DFT (r2SCAN) predicts that HfMg3Pd12 in P4/mmm has a N(EF) of 0.82 per eV per atom.

DFT (r2SCAN) gives CoIn3Sc3Sn2 in P-62m a fractional change in magnetic moment per fractional change in volume of 3.59 and a bulk modulus of 74.4 GPa.

DFT (r2SCAN) gives Ba2CuGe4Pd3 in P-4m2 an average partial charge on barium by Bader partitioning of 1.26 e, an average partial charge on palladium by Bader partitioning of -0.66 e, an average partial charge on copper by Bader partitioning of -0.11 e and an average partial charge on germanium by Bader partitioning of -0.11 e.

DFT (r2SCAN) gives CuRhZn3 in Cmcm an average partial charge on rhodium by Bader partitioning of -0.67 e, an average partial charge on copper by Bader partitioning of 0.00 e and an average partial charge on zinc by Bader partitioning of 0.22 e.